Simulation summary

When a hafnium-site vacancy neighboring a zirconium-for-hafnium substitution in monoclinic hafnia [P21/c, No. 14] is calculated with HSE06 (remark: the host may rearrange around Zr_Hf–v_Hf(0); the host may rearrange around v_Hf(0)), the binding energy (positive if they attract) (between neutral defects) is 0.04 eV.